Simulation summary

Formula & Case & Method & Remark & Result \\
\hline
the aqueous equilibrium [VO(H2O)5]²⁺ + NH3 ⇌ [VO(NH3)(H2O)4]²⁺ + H2O & - & LC-ωPBE-D3(BJ)/SMD//B3LYP-D4 with no outer waters & the same calculation in ωB97M-V/SMD missed its lab check; the method's mean absolute error on like measurements is 8.8 log units & decadic logarithm of the complexation constant at 25 °C 7.4 \\
[Ni(H2O)6]^2+ + C3H4N2 <=> [Ni(C3H4N2)(H2O)5]^2+ + H2O (aqueous) & ligand, in any protonation state: pyrazole & ωB97M-V/SMD//B3LYP-D4 with no outer waters & this method missed its lab check; the method's mean absolute error on like measurements is 8.1 log units & decadic logarithm of the complexation constant at 25 °C 3.5; standard reaction free energy ΔG° at 25 °C -19.9 kJ/mol \\
displacement of 2 H2O from [Pd(H2O)4]²⁺(aq) by C5H7O2⁻(aq) to form [Pd(C5H7O2)(H2O)2]⁺(aq) & ligand, in any protonation state: acetylacetonate & ωB97M-V/SMD//B3LYP-D4 with 12 explicit outer waters plus a DLPNO-CCSD(T) correction found without them & the same calculation in ωB97M-V/SMD missed its lab check; the method's mean absolute error on like measurements is 2.3 log units; a structure keeps a stray imaginary mode & decadic logarithm of the complexation constant at 25 °C 16.8 \\
aqueous equilibrium [Ce(H2O)9]⁴⁺ + HO2⁻ ⇌ [Ce(HO2)(H2O)7]³⁺ + 2 H2O & ligand, in any protonation state: peroxide & LC-ωPBE-D3(BJ)/SMD//B3LYP-D4 with no outer waters & the same calculation in ωB97M-V/SMD missed its lab check; the method's mean absolute error on like measurements is 8.8 log units & decadic logarithm of the complexation constant at 25 °C 33.8 \\